Ge2TeSe (space group R-3m) / r2SCAN / ρ 5.99 g cm⁻³ / E_compound − E_competing phases 97 meV/atom / cohesive energy (E_coh) 3.19 eV/atom
MgIn2SnO6 (space group R3) / r2SCAN / net spin moment 0.00 Bohr magnetons per atom
Zn₂SrO₃ (space group Immm, no. 71) / r2SCANh / mean atomic volume 12.2 Å³/atom
OsSb4 (space group C2/m) / HSE06 / calculated smallest direct band-gap energy E_g,dir 0.65 eV
Zr₂CS (space group R3̄m, no. 166), spin-orbit: if heavy / r2SCAN with the coupling to phonons / linear specific heat coefficient γ_el (r2SCAN, incl. any SOC correction) 4.10 mJ/(mol K²)
GaMgAgSe₃ (space group Cm, no. 8) / r2SCAN+rVV10 with independent particles and HSE06's gap, where absorption reaches 1 per μm (remark: by direct transitions alone, 0.19 eV above the indirect gap) / photon energy at which the absorption coefficient reaches 1 μm⁻¹ 1.48 eV
Rb6AlSb3 (space group P21/m) / r2SCAN / r2SCAN-BTE κ_l ∥ a at 300 K 0.27 W/m·K / κ_lat,b (300 K, BTE, r2SCAN) 0.36 W/m·K / phonon thermal conductivity along the c axis at 300 K from r2SCAN Boltzmann transport calculations 0.31 W/m·K / mean free path above which phonons carry half of the heat at 300 K (Boltzmann transport, r²SCAN) 6.3 nm / lattice contribution to the thermal conductivity at 300 K (directional average, single isotope per element, r2SCAN + BTE) 0.31 W/m·K / relative weight of four-phonon processes in the scattering of heat-conducting phonons at 300 K (r2SCAN Boltzmann transport) 17.4 %
RhTb₇I₁₂ (space group R3̄, no. 148) / HSE06 (remark: 4f moments left out) / net spin moment 0.00 Bohr magnetons per atom
GeO₂ (space group I4̄3m, no. 217) / r2SCAN / formation energy -1.72 eV/atom [expt.: GeO2 (phase not stated): formation enthalpy = -580 kJ/mol, or -2.004 eV/atom (298 K)]
Be₂MgTe₃ (space group Cc, no. 9) / r2SCAN+rVV10 / mean atomic volume 25.7 Å³/atom
Tb2PdSb4 (space group P-4m2) / r2SCAN / formation energy -0.89 eV/atom
Ta₅Se₂ (space group I4/mmm, no. 139) / r2SCAN, from the optical spectrum / Drude plasma frequency 3.72 eV